Calculated properties

Calculations on the reaction C4H9S* → C4H8 + SH* at a full inhibitor layer of butanethiol (bound by BuSH → C4H9S* + ½ H2; 5.9 per nm²) on bare Mo(110) (1.54 nm² cell) with transition-state theory on optB88-vdW//r²SCAN+rVV10 (remark: r2SCAN+rVV10 missed its lab check on layers' densities and losses; a higher saddle may lie on the way; the loss may only thin the layer; with estimated vibrations) yield a log10 of the net rate per site in s⁻¹, ignoring competing reactions (150 °C) of -7.1, a log10 of the net rate per site in s⁻¹, ignoring competing reactions (250 °C) of -3.2, a log10 of the net rate per site in s⁻¹, ignoring competing reactions (350 °C) of -0.6 and a log10 of the net rate per site in s⁻¹, ignoring competing reactions (450 °C) of 1.3.